First-principles data

| formula | space group | system | method | remark | result |
|---|---|---|---|---|---|
| HZO (HfZrO4) | Pc | substitutional rhodium impurity at the hafnium site (RhHf), net spin moment: 1 μB for charge -2, 0 μB for charge -3, metastable defect configuration for charge -3 | DD-r2SCAN | a lower electronic state was found; one vibration describes it poorly; such barriers missed their lab check, and real ones can be far lower | classical electron trapping barrier from configuration-coordinate potential energy curves, defect charge -2 before capture 0.01 eV; electron capture barrier from Marcus theory (initial charge state -2) 0.00 eV |
| CH3CH2I(ad) → CH2CH2I(ad) + H(ad) on Cp/Mo(110) (Cp precoverage 2.3 × 10¹⁴ cm⁻²) | - | supercell area of 1.75 nm² | r2SCAN+rVV10//rev-vdW-DF2 | not checked against measurements; an adsorbed state may be short-lived | reaction energy for separately adsorbed reactants and products -0.01 eV |
| surface reaction Hf(NH)Cl4(ads) → Hf(HCl)NCl3(ads) on HfN(100) with Hf/N termination | - | - | rev-vdW-DF2 | this method missed its lab check; a lower path, on which other bonds change too, may exist; only an estimate, as no saddle converged | transition-state energy relative to the adsorbed reactant 3.69 eV |
| θ-aluminum oxide | C2/m | pair made of a substitutional gallium impurity at the aluminum site and a substitutional nitrogen impurity at the oxygen site (GaAl–NO), lowest-energy structure taken separately for each charge | DD-r2SCAN | not checked against measurements | defect relaxation volume in charge state -1 at EF = E_VBM 5.8 Å³; V_rel (q = -1, EF = CBM) -1.4 Å³; linear strain dependence of the formation energy under in-plane biaxial tension on (001), defect charge -1, Fermi level pinned at the valence band edge -126 meV/%; dE_f/dε (uniaxial stress ∥ [100], tensile ε > 0, q = -1, EF = E_VBM) -40 meV/% |
| 4H-silicon carbide | - | pair made of a substitutional magnesium impurity at the silicon site and a substitutional oxygen impurity at the carbon site (MgSi–OC), 4H polytype, charge +1, spin 1/2, on the hexagonal site of C and the quasi-cubic site of Si, about C1 symmetry, nucleus: Si with 4 C at 1.86 to 1.90 Å, 1.86 Å from the atom with the most spin | r2SCAN on HSE06 geometries | - | local spin population from Voronoi analysis 0.004 electrons |
| wurtzite gallium nitride | P6_3mc | platinum interstitial (Pt_i), charge +3, spin 1/2, about C1 symmetry, nucleus: N with 4 Ga at 1.98 to 2.03 Å and 1 Pt at 2.37 Å, 2.37 Å from the atom with the most spin | HSE06 | this charge is never the stable one | smallest-magnitude principal value of the ¹⁴N hyperfine tensor 31.9 MHz; intermediate-magnitude principal value of the ¹⁴N hyperfine tensor 32.0 MHz; A(¹⁴N) principal value (largest in magnitude) 55.7 MHz; core-polarization contribution to the ¹⁴N isotropic hyperfine coupling constant -7.73 MHz |
| hydroxylated monoclinic (-111) HfO2 with surface densities of 2.3 × 10¹⁴ cm⁻² terminal OH, 2.3 × 10¹⁴ cm⁻² bridging OH and 2.3 × 10¹⁴ cm⁻² H2O | - | reacted hexafluoroacetylacetone (enol) (split into C5HF6O2 (on Hf) and H (on O)), coverage 0.76 × 10¹⁴ cm⁻² | r2SCAN on r2SCAN+rVV10 geometries | other products may be lower | E_vac(with adsorbate) − E_vac(without adsorbate) 0.20 eV |
| bare Si0.5Ge0.5(100), with buckled dimers (p(2×2)) | - | N atom (bonded to 3 H, and to Si of the surface) of intact adsorbed NH3, coverage 0.82 per nm² | r2SCAN ΔSCF on r2SCAN+rVV10 geometries | one random arrangement of the alloy | BE(N 1s) relative to E_vac of the surface prior to adsorption (single-line experimental calibration) 406.75 eV |
| extra Mo atom in amorphous SiOₓ with x = 1.75 | - | charge state q = 0, lowest-energy site per supercell, averaged over supercells | HSE06 on r2SCAN geometries | not checked against measurements; the glass is a bond-switching model | formation energy with μ_Mo set to the energy of an isolated Mo atom -0.83 eV |
| α-quartz silica | P3_221 | substitutional bismuth impurity at the silicon site (BiSi), charge 0, spin 1/2, about C1 symmetry, nucleus: Si with 4 O at 1.59 to 1.63 Å, 1.62 Å from the atom with the most spin | DD-PBE0 on HSE06 geometries | the isotropic part lacks core polarization | ²⁹Si isotropic hyperfine coupling constant 11.3 MHz; anisotropic HF interaction constant b for ²⁹Si (defined by A∥ = a + 2b) -1.26 MHz |
| CHCHCCHCCHCH(ads) → CHCHCCHC(ads) + C2H2(ads) on η2-phase CuAl(001), Al/Cu-terminated, Miller indices referred to axes b < c < a | - | - | r2SCAN+rVV10//rev-vdW-DF2 | not checked against measurements | reaction energy for separately adsorbed reactants and products 1.12 eV |
| amorphous In-Zn oxide (In:Zn = 2:1) | - | O atom (bonded to 3 In and 1 Zn at 2.13 to 2.32 Å), defect-free, quenched sample 5 | HSE06 on r2SCAN geometries | such values missed their lab check; a learned potential made the glass | ¹⁷O quadrupole coupling C_Q (eQV_zz/h) 4.74 MHz |
| SiO2 on polar Al0.25Ga0.75N surfaces | - | O atom (bonded to 1 Si at 1.64 Å and 2 Ga at 1.95 to 2.10 Å; 2.1 Å from the defect's centre; 0.6 Å into the amorphous SiO2 from the interface at the metal face (0001) of Al0.25Ga0.75N) at a Ga dangling bond (backed by three N) (charge +1; 0.7 Å into the Al0.25Ga0.75N from the interface at the metal face (0001) of Al0.25Ga0.75N) in a stack | HSE06 | one small model of the interface | O IAO charge (ground state) -0.81 e |
| underdense amorphous InGaZnO4 of density 4.75 g/cm³ | - | O atom (bonded to 3 In and 1 Ga; 3.82 Å from the defect) at interstitial H (charge +1; as a hydroxyl; nearest metals Ga at 2.4 Å, Zn at 2.6 Å, In at 2.7 Å, Ga at 3.2 Å and Zn at 3.3 Å) | LAK on r2SCAN geometries | such values missed their lab check; a learned potential made the glass; includes a lasting rearrangement of the glass | ¹⁷O quadrupole coupling C_Q (eQV_zz/h) -3.32 MHz |
| hydrogen adatom on NH-precovered ruthenium (10-15) (8.9 × 10¹⁴ NH per cm²) | - | supercell area of 1.35 nm² | rev-vdW-DF2 | this method missed its lab check on clean surfaces | formation energy E_f with respect to gaseous H2 -0.49 eV; change in adsorbate binding energy from the clean surface (positive = weakened, negative = strengthened) 0.15 eV |
| rutile (titanium dioxide) | - | substitutional ruthenium impurity at the titanium site (RuTi), net spin moment: 3 μB for charge +1, 2 μB for charge 0, metastable defect configuration for charge +1 | r²SCAN | depends on the cell's size | configuration-coordinate difference ΔQ between the q = +1 and q = 0 equilibrium geometries 1.52 amu^½ Å; maximum ionic displacement between the +1 and 0 charge states 0.09 Å |
| reconstructed β-Si3N4(0001) surface, free of adsorbates | - | one impact of a neutral 25 eV H atom, incidence angle 0° from the normal, aimed 0.1 Å from the highest Si, line passing an Si (0.6 Å below the top) at 0.10 Å and an N (at the top) at 1.66 Å, 0 K, depths below the host's topmost atom, negative if above | r2SCAN molecular dynamics | the pseudopotentials make the closest collision's repulsion too low; one trajectory, not a mean | kinetic energy of the projectile at t = 0.1 fs 25.05 eV; kinetic energy of the projectile at t = 1 fs 25.10 eV; kinetic energy of the projectile at t = 1.9 fs 25.18 eV; kinetic energy of the projectile at t = 2.9 fs 23.01 eV; kinetic energy of the projectile at t = 4 fs 0.62 eV; kinetic energy of the projectile at t = 4.6 fs 10.12 eV |
| bare w-ZnO(10-10) | - | Cl atom (in Cl3Si; bonded to Si, and to Zn of the surface; Cl-Si 2.10 Å, Cl-surface Zn 2.56 Å) of the adsorbed product of the step Si2Cl6 → SiCl3* + SiCl3* (SiCl3 = trichlorosilyl), coverage 0.75 × 10¹⁴ cm⁻² | r2SCAN on r2SCAN+rVV10 geometries | the product may have lower forms | Bader atomic charge q(Cl) in the electronic ground state -0.72 e; QTAIM charge of Cl in the presence of the core hole, including the hole's charge -0.01 e; number of electrons gained by the adsorbate on core-hole formation from Bader analysis, which overestimates the charge transfer 0.18 |
| aluminum (Al) | Fm-3m | substitutional Os (Al site) at the 1/2⟨110⟩ dislocation of 60° character, 1/2⟨110⟩(111) slip system, dislocation line along ⟨110⟩, one defect every 8.5 Å along the dislocation | PBEsol | the same calculation in r2SCAN missed its lab check | dislocation binding energy Eb (Eb > 0 means attraction) 0.26 eV |
| formation of Cr(NH2O)(OH)Cl2 from CrO2Cl2 and NH3 via gas-phase addition | - | - | CCSD(T)//ωB97X-D3(BJ) | not checked against measurements | 298 K reaction enthalpy -9.6 kJ mol⁻¹ |
| Y migration along the fcc Rh Σ11 (113)[1-10] symmetric tilt GB | - | - | r²SCAN | this method missed its lab check | diffusion barrier of the Y_RhV_Rh pair along [1-10] 2.64 eV; diffusion barrier of the Y_RhV_Rh pair along [33-2] 3.12 eV |
| cerium-doped anatase TiO2 (I41/amd), 3.12% Ti-site substitution, 9.1×10²⁰ cm⁻³ | - | periodic dopants in the neutral charge state, lattice vectors of the r2SCAN-relaxed undoped host, spin-orbit effects omitted | LAK on r2SCAN geometries | the same calculation in HSE06 missed its lab check | computed change in Eg with doping (host-like valence edge to host-like conduction edge) 0.047 eV |
| the gas-phase ligand exchange GeCl3CH2CH3 + Zn(C2H5)2 → GeCl2(CH2CH3)2 + Zn(C2H5)Cl | - | - | PW6B95-D3(BJ)//ωB97X-D3(BJ) | not checked against measurements | 298 K reaction enthalpy -101.2 kJ mol⁻¹ |
| reaction of ReCl5 with HCOOH to form Re(HCOO)Cl4 and HCl in the gas phase | - | - | collision-limit rate theory on CCSD(T)//ωB97X-D3(BJ) | the same calculation in ωB97M-V missed its lab check on rates; no saddle was found, and the real rate may be far lower; strong spin-orbit coupling is left out | log10 of an upper bound on the high-pressure-limit rate coefficient in cm³ molecule⁻¹ s⁻¹ at 100 °C -9.6; log10 of an upper bound on the high-pressure-limit rate coefficient in cm³ molecule⁻¹ s⁻¹ at 200 °C -9.7; log10 of an upper bound on the high-pressure-limit rate coefficient in cm³ molecule⁻¹ s⁻¹ at 300 °C -9.8; log10 of an upper bound on the high-pressure-limit rate coefficient in cm³ molecule⁻¹ s⁻¹ at 400 °C -9.8 |
| Ge(100)-(2×1), with one H on each dimer atom | - | etch step (*Ge)2(*GeH)Ge• + C2F6(g) → (*Ge)2(*GeH)GeF + CF3(CF2)(g) (the dangling bond taking F from C2F6), 1.28 nm² cell | HSE06-D3(BJ)//r2SCAN+rVV10 with a ωB97M-V cluster correction | r2SCAN+rVV10 missed its lab check on barriers; semilocal DFT tends to lower or remove radicals' barriers | activation energy Ea with respect to the adsorbed reactant state 1.75 eV; saddle-point energy relative to the separated-reactant asymptote 1.54 eV; reverse activation barrier with respect to the adsorbed final state 1.18 eV; ΔE_overall (maximum of later-state minus earlier-state energy, incl. desorption) 1.75 eV |
| Cr-substituted GaN in the zinc blende structure, with a Cr cation site fraction of 4.17% | - | fully relaxed Ga46Cr2N48 supercell, one special quasi-random structure | PBEsol | not checked against measurements | energy relative to the wurtzite phase 8.4 meV per formula unit |
| Al4Sb3As | P-43m | substitutional iron impurity at the aluminum site (FeAl), chemically ordered alloy, growth conditions giving the lowest formation energy, Δμ(Fe) = -0.1 eV, Δμ(Al) = -0.48 eV with respect to elemental Fe and Al | r2SCAN+rVV10 with HSE06 band edges | not converged with the cell's size; not checked against measurements | E_form at the VBM (q = +1) 1.57 eV |
| iridium (Ir) | Fm-3m | (111) cleavage with Ca replacing Ir atoms at the fracture plane, Ca areal density 3.91 nm⁻², i.e. 1 per 4 in-plane primitive cells, uncharged cell, interlayer spacing 2.22 Å at the cut | r2SCAN+rVV10 on r2SCAN geometries | not checked against measurements | energy per unit cross-sectional area to cleave into two relaxed surfaces 4.51 J/m^2 |
| otherwise clean InP(111)A-2×2 | - | reaction C(CH3)3* → H* + CH2C(CH3)2(g) (β-hydride elimination; the group's β H atom goes to the In atom that bore the alkyl) at two bonded surface atoms (In-C(CH3)3 and bare P), 1.80 nm² cell | RPBE//r2SCAN+rVV10 | not checked against measurements; the saddle covers only part of the step | E_act, greatest rise from an energy minimum to a first-order saddle point 1.24 eV; Eb,rev referenced to the adsorbed products 0.64 eV |
| H_i defect in amorphous In-Si oxide, cation ratio In:Si = 14:1 | - | q = -1, H attached to an O that binds In at 2.20 Å, 2.25 Å and 2.29 Å, with the second-nearest O 1.84 Å from H | r²SCAN | a learned potential made the glass; this method's wavenumbers just missed their lab check | harmonic wavenumber of the O–H stretching mode 3508 cm^-1; bond length d(O-H) 0.976 Å; Bader charge of H 0.58 e |
| beta-gallium(III) oxide | - | pair made of a substitutional aluminum impurity at the gallium site and a substitutional zinc impurity at the gallium site (AlGa–ZnGa), charge +1, spin 1, on the Ga site with 4 O at a mean 1.84 Å and the Ga site with 6 O at a mean 2.00 Å, about C1 symmetry, nucleus: O with 3 Ga at 1.87 to 2.03 Å, 3.91 Å from the atom with the most spin | PBEsol on HSE06 geometries | - | ¹⁷O A_iso -19.4 MHz; anisotropic ¹⁷O hyperfine coupling constant b (A∥ = a + 2b) -21.4 MHz; nuclear quadrupole coupling constant of ¹⁷O 0.96 MHz; local spin population from Voronoi analysis 0.269 electrons |
| m-ZrO2(001) surface hydroxylated with 7.5 bridge-bonded OH per nm² | - | reaction O-H* + AlCl3 → O-AlCl2* + HCl (first ligand exchange), 1.07 nm² supercell | transition-state theory on rev-vdW-DF2//r2SCAN+rVV10 | r2SCAN+rVV10 missed its lab check on barriers; a higher saddle may lie on the way; a lower path may exist | log₁₀ of the first-order rate constant for reaction from the adsorbed state, in s⁻¹, at 100 °C 4.5; log₁₀ of the first-order rate constant for reaction from the adsorbed state, in s⁻¹, at 200 °C 6.6; log₁₀ of the first-order rate constant for reaction from the adsorbed state, in s⁻¹, at 300 °C 7.9; log₁₀ of the first-order rate constant for reaction from the adsorbed state, in s⁻¹, at 400 °C 8.8 |